DFT results

DFT (PBEsol) gives tetragonal GaInAg2Te4 (I-42m) a volume per atom of 31 Å3/atom.
r²SCAN+rVV10 predicts that Sr substituting for La in tetragonal LaCs3I6 (P42/m) (1 in 4) has a net μ_spin per cell of 0.999 μ_B and a maximum local spin moment of 0.158 μ_B.
SCAN+rVV10 gives S substituting for N (next to 3 Hf and 3 Nb) in trigonal NbTiHfN3 (P3m1) (1 in 27) (remark: doubtful: the result may have an error that comes from the set-up or the analysis) a DOS near E_F (about ±0.4 eV) of 0.389 states/eV per atom.
MGGAC predicts that Nb substituting for Mg in magnesium monoxide (MgO) (3.7% Nb) has a net μ_spin per cell of 3.005 μ_B and a maximum local spin moment of 2.126 μ_B.
DFT-LDA predicts that monoclinic GaAlIn2ScN5 (Cm) (remark: doubtful) has a harmonic mean of the directional hole effective masses of 0.627 m₀.
HSE12 predicts that orthorhombic Ag5Pd (Cmmm) has a computed band-gap energy of 0.0 eV.
OFR2 predicts that rhombohedral Pt3Te8 (R-3) has a DOS near E_F (about ±0.4 eV) of 0.489 states/eV per atom.
SOGGA gives monoclinic Co4Zr3Mg (C2/m) a DOS near E_F (about ±0.4 eV) of 0.667 states/eV per atom, a spin polarization P close to the Fermi level of 15.94 % and a maximum local spin moment of 0.830 μ_B.